Simulation summary

compound & system & functional & min. nonbonded d(H···Ga), H in adsorbate, Ga in surface [Å] & largest Si-Si bond length change upon adsorption [Å] & largest Si-H bond length change, adsorbed minus free molecule [Å] \\
\hline
Si2H6 adsorbed on hydroxylated β-Ga2O3(010), with 5.8 terminal OH and 5.8 bridging OH per nm² & coverage 0.73 per nm², intact & r2SCAN+rVV10 & 2.40 & 0.007 & 0.006 \\